Within RPBE on rescaled r2SCAN geometries, the V_Ni–Br complex in trigonal Al3Ni2 (P-3m1) (remark: not checked against measurements; the lowest interstitial has a host atom off its site, which may take a high barrier to reach) is found to have a log10 of the vacancy concentration per host atom required to trap 50% of the Br at 100 °C of -17.5, a log10 of the vacancy concentration per host atom required to trap 50% of the Br at 400 °C of -9.6 and a log10 of the vacancy concentration per host atom required to trap 50% of the Br at 800 °C of -5.9. The V_Ti–Br complex in orthorhombic Si2Ti (Cmcm) was studied in PBEsol on rescaled r2SCAN geometries (remark: not checked against measurements; the lowest interstitial has a host atom off its site, which may take a high barrier to reach), where its log10 of the vacancy concentration per host atom required to trap 50% of the Br at 100 °C equals -47.9, its log10 of the vacancy concentration per host atom required to trap 50% of the Br at 400 °C equals -26.6 and its log10 of the vacancy concentration per host atom required to trap 50% of the Br at 800 °C equals -16.8. Within r2SCAN, the V_Ir–Br complex in cubic AlIr (Pm-3m) (remark: not checked against measurements; the real crystal is probably full of vacancies, unlike this ideal one; the small cell strains the interstitial, raising its energy) is found to have a log10 of the vacancy concentration per host atom required to trap 50% of the Br at 100 °C of -73.5, a log10 of the vacancy concentration per host atom required to trap 50% of the Br at 400 °C of -41.0 and a log10 of the vacancy concentration per host atom required to trap 50% of the Br at 800 °C of -26.0.